- NaBaNpBr6 (P-31c): r2SCAN+U Ba 5p orbital occupancy per atom 6.0, barycentre of the filled part of the Ba 5p band referenced to the valence band edge E_v -12.65 eV, Np 6d orbital occupancy per atom 1.7, Np 5f orbital occupancy per atom 4.2, barycentre of the filled part of the Np 5f band referenced to the valence band edge E_v -0.34 eV, Br 4p orbital occupancy per atom 5.6
- Y3Pd4Si4 (Immm): DFT (r2SCAN) Y 4d orbital occupancy per atom 2.1, occupied Y 4d band centre relative to E_F -2.70 eV, Pd 4d orbital occupancy per atom 9.2, occupied Pd 4d band centre relative to E_F -3.76 eV, Si 3p orbital occupancy per atom 3.0, occupied Si 3p band centre relative to E_F -3.07 eV
- Tl2Pb3HgCl8 (R3m): r2SCAN+rVV10 Hg 5d orbital occupancy per atom 10, barycentre of the filled part of the Hg 5d band referenced to the valence band edge E_v -4.12 eV, Cl 3p orbital occupancy per atom 5.5, barycentre of the filled part of the Cl 3p band referenced to the valence band edge E_v -2.77 eV
- bismuth tantalate (P-1): DFT (r2SCAN) O 2p orbital occupancy per atom 4.9, barycentre of the filled part of the O 2p band referenced to the valence band edge E_v -2.74 eV
- Ca2TaMoO6 (C2/m): r2SCAN+U Ta 5d orbital occupancy per atom 2.4, barycentre of the filled part of the Ta 5d band referenced to the valence band edge E_v -5.32 eV, Mo 4d orbital occupancy per atom 4.1, barycentre of the filled part of the Mo 4d band referenced to the valence band edge E_v -3.00 eV, O 2p orbital occupancy per atom 5.1, barycentre of the filled part of the O 2p band referenced to the valence band edge E_v -3.88 eV
- InSCl (P2_1/c): r2SCAN+rVV10 In 5s orbital occupancy per atom 0.9, barycentre of the filled part of the In 5s band referenced to the valence band edge E_v -5.50 eV, In 5p orbital occupancy per atom 1.5, S 3p orbital occupancy per atom 4.6, barycentre of the filled part of the S 3p band referenced to the valence band edge E_v -1.59 eV, Cl 3p orbital occupancy per atom 5.4
- Sc8RuZn2 (C2/m): DFT (r2SCAN) Sc 3d orbital occupancy per atom 1.9, occupied Sc 3d band centre relative to E_F -1.42 eV, Ru 4d orbital occupancy per atom 7.5, occupied Ru 4d band centre relative to E_F -2.42 eV, Zn 3d orbital occupancy per atom 9.9, occupied Zn 3d band centre relative to E_F -7.36 eV
- Sc3Co2Si7 (Cmmm): DFT (r2SCAN) Sc 3d orbital occupancy per atom 2.1, occupied Sc 3d band centre relative to E_F -2.54 eV, Co 3d orbital occupancy per atom 8.1, occupied Co 3d band centre relative to E_F -2.53 eV, Si 3p orbital occupancy per atom 2.9, occupied Si 3p band centre relative to E_F -4.20 eV
- Y3RhGa3Si2 (P-62m): DFT (r2SCAN) Y 4d orbital occupancy per atom 2.2, occupied Y 4d band centre relative to E_F -2.84 eV, Rh 4d orbital occupancy per atom 8.3, occupied Rh 4d band centre relative to E_F -2.90 eV, Ga 4s orbital occupancy per atom 1.0, occupied Ga 4s band centre relative to E_F -7.19 eV
- C12H16N2O2S (P-1): r2SCAN+rVV10 N 2p orbital occupancy per atom 3.6, barycentre of the filled part of the N 2p band referenced to the valence band edge E_v -4.61 eV, S 3p orbital occupancy per atom 1.5, barycentre of the filled part of the S 3p band referenced to the valence band edge E_v -7.31 eV
- YCoGa4 (Pmma): DFT (r2SCAN) Ga 4p orbital occupancy per atom 2.1, occupied Ga 4p band centre relative to E_F -4.14 eV
- Mn3InC (Pm-3m): DFT (r2SCAN) Mn 3d orbital occupancy per atom 5.6, occupied Mn 3d band centre relative to E_F -3.09 eV, In 5s orbital occupancy per atom 1.3, occupied In 5s band centre relative to E_F -6.87 eV, In 5p orbital occupancy per atom 2.7, occupied In 5p band centre relative to E_F -3.38 eV
- Dy4Si2O7S3 (I4_1/amd): DFT (r2SCAN) S 3p orbital occupancy per atom 4.8, barycentre of the filled part of the S 3p band referenced to the valence band edge E_v -1.68 eV
- La3Ir2Si3 (Cmcm): DFT (r2SCAN) La 5d orbital occupancy per atom 2.2, occupied La 5d band centre relative to E_F -2.38 eV, La 4f orbital occupancy per atom 0.2, occupied La 4f band centre relative to E_F -1.76 eV, Ir 5d orbital occupancy per atom 8.0, occupied Ir 5d band centre relative to E_F -3.09 eV
- Gd2CBr (P63/mmc): DFT (r2SCAN) Br 4p orbital occupancy per atom 5.3, occupied Br 4p band centre relative to E_F -6.38 eV
- Mn3NiPd12 (P4/mmm): DFT (r2SCAN) Mn 3d orbital occupancy per atom 5.4, occupied Mn 3d band centre relative to E_F -2.91 eV, Ni 3d orbital occupancy per atom 8.7, occupied Ni 3d band centre relative to E_F -1.95 eV, Pd 4d orbital occupancy per atom 9.3, occupied Pd 4d band centre relative to E_F -2.75 eV